First-principles data

Task: estimate the PBE result for Zr4SiGe3 in Pmm2.
Answer: average DOS within approximately ±0.2 eV of the Fermi level 0.353 states/eV per atom

Task: estimate the PBE result for hexagonal close-packed Os.
Answer: average DOS within approximately ±0.2 eV of the Fermi level 0.575 states/eV per atom and ⟨v_F⟩ 7.963 10⁵ m/s

Task: estimate the r2SCAN result for PdPt2NiSi4 in Pm.
Answer: average DOS within approximately ±0.2 eV of the Fermi level 0.259 states/eV per atom

Task: estimate the revPBE result for SmS in Fm-3m.
Answer: average DOS within approximately ±0.2 eV of the Fermi level 0.570 states/eV per atom, ⟨v_F⟩ 2.057 10⁵ m/s, spin polarization P close to the Fermi level 80.29 % and highest spin magnetic moment among all atomic sites 5.995 Bohr magnetons